Computed values

Q: What does DFT (r2SCAN) give for the monoclinic Ca2Cr3O8 (110) surface [C2/m, No. 12] (5.1 Å slab)?
A: The net magnetic moment μ is 0.5 Bohr magnetons per atom.

Task: estimate the DFT (LDA) result for V2Ni3 [Cmcm].
Answer: net magnetic moment μ 0.0 Bohr magnetons per atom